We ran PET-OMat-S (machine-learned potential) on trigonal Al1 As2 In1 (P3m1) and found that its volume is 26.4 Å³ per atom.

When monoclinic Co1 Ge1 Pt3 Si3 (Pm) (keeping the Pt$_{3}$PdGeSi$_{3}$ lattice) is calculated with revTPSS, the density of states within about 0.2 eV of the Fermi level is 0.311 states/eV per atom.

We ran r²SCAN on tetragonal Ag3 Ga3 Ta1 Y1 (P-4m2) (+0.5% (110) biaxial strain) and found that its volume is 18.5 Å³ per atom.

When a sheet of PtSe2 is calculated with PBEsol, the calculated band gap is 1.38 eV.